{"formula": "amorphous indium gallium oxide with an atomic In:Ga ratio of 1:2", "case": "Ga atom (bonded to 5 O; 2.79 Å from the defect) at an O vacancy with one H 2.7 Å away (charge -1; as H on metal; the missing O was bonded to 1 In and 2 Ga; the metals nearest to the vacant site are Ga at 0.8 Å, In at 2.3 Å, Ga at 2.8 Å, Ga at 3.2 Å and Ga at 3.5 Å)", "xc": "LAK on r²SCAN geometries", "remark": "such values missed their lab check; a learned potential made the glass; metals trap two of the electrons, and in HSE06 such forms are almost never as stable as charge +1", "quadrupole coupling C_Q of ⁷¹Ga [MHz]": 8.7}
{"formula": "amorphous gallium zinc oxide with an atomic Ga:Zn ratio of 5:1", "case": "Ga atom (bonded to 4 O; 3.89 Å from the defect) at an O vacancy (charge +2; the missing O was bonded to 3 Ga; nearest metals Ga at 1.9 Å, Ga at 2.2 Å, Ga at 2.3 Å, Ga at 3.0 Å and Ga at 3.5 Å)", "xc": "LAK on r²SCAN geometries", "remark": "such values missed their lab check; a learned potential made the glass; the sign means little, as η is near 1", "quadrupole coupling C_Q of ⁷¹Ga [MHz]": 16.5}
{"formula": "amorphous gallium zinc oxide with an atomic Ga:Zn ratio of 1:1", "case": "Ga atom (with a share of the trapped electrons; neighbours O at 1.85, 1.96 and 2.31 Å; nearest metal Zn at 2.47 Å; 2.63 Å from the defect) at an O vacancy holding one H (charge -1; as H on metal; the missing O was bonded to 2 Ga and 1 Zn; nearest metals Ga at 1.9 Å, Zn at 2.1 Å, Ga at 2.6 Å, Zn at 3.0 Å and Zn at 3.1 Å)", "xc": "HSE06 on r²SCAN geometries", "remark": "such values missed their lab check; a learned potential made the glass; metals trap two of the electrons", "quadrupole coupling C_Q of ⁷¹Ga [MHz]": -40.5, "field-gradient asymmetry η": 0.84}
{"formula": "a-InGaZnO (In:Ga:Zn = 1:4:1)", "case": "Ga atom (bonded to 6 O; 3.61 Å from the defect) at interstitial H (charge -1; as a hydroxyl; nearest metals Ga at 2.5 Å, Ga at 2.6 Å, In at 2.8 Å, Ga at 2.8 Å and Ga at 3.6 Å)", "xc": "r²SCAN", "remark": "such values missed their lab check; a learned potential made the glass; metals trap two of the electrons, and in HSE06 such forms are almost never as stable as charge +1", "quadrupole coupling C_Q of ⁷¹Ga [MHz]": -22.7, "field-gradient asymmetry η": 0.30}
{"formula": "a-InGaZnO (In:Ga:Zn = 2:3:1)", "case": "Ga atom (bonded to 4 O at 1.82 to 1.90 Å), sample 3, generated by quenching, no defect introduced", "xc": "HSE06 on r²SCAN geometries", "remark": "such values missed their lab check; a learned potential made the glass; the sign means little, as η is near 1", "quadrupole coupling C_Q of ⁷¹Ga [MHz]": 13.2}
{"formula": "amorphous indium gallium oxide with an atomic In:Ga ratio of 1:5", "case": "Ga atom (bonded to 4 O; 2.39 Å from the defect) at interstitial H (charge +1; as a hydroxyl; nearest metals Ga at 2.4 Å, Ga at 2.6 Å, Ga at 2.9 Å, Ga at 2.9 Å and In at 3.1 Å)", "xc": "r²SCAN", "remark": "such values missed their lab check; a learned potential made the glass; includes a lasting rearrangement of the glass", "quadrupole coupling C_Q of ⁷¹Ga [MHz]": -15.7, "field-gradient asymmetry η": 0.72}
{"formula": "amorphous indium gallium oxide with an atomic In:Ga ratio of 1:1", "case": "Ga atom (bonded to 4 O; to 5 O without the defect; 2.36 Å from the defect) at an O vacancy (charge 0; the missing O was bonded to 2 In and 2 Ga; nearest metals In at 2.0 Å, Ga at 2.0 Å, Ga at 2.4 Å, In at 2.9 Å and In at 3.4 Å)", "xc": "HSE06 on r²SCAN geometries", "remark": "such values missed their lab check; a learned potential made the glass; the sign means little, as η is near 1", "quadrupole coupling C_Q of ⁷¹Ga [MHz]": 13.3}
{"formula": "amorphous gallium zinc oxide with an atomic Ga:Zn ratio of 2:1", "case": "Ga atom (bonded to 4 O; 3.59 Å from the defect) at an O vacancy holding one H (charge +1; as H on metal; the missing O was bonded to 2 Ga and 1 Zn; nearest metals Ga at 1.6 Å, Zn at 2.4 Å, Ga at 2.4 Å, Ga at 3.1 Å and Ga at 3.1 Å)", "xc": "HSE06 on r²SCAN geometries", "remark": "such values missed their lab check; a learned potential made the glass", "quadrupole coupling C_Q of ⁷¹Ga [MHz]": 11.1}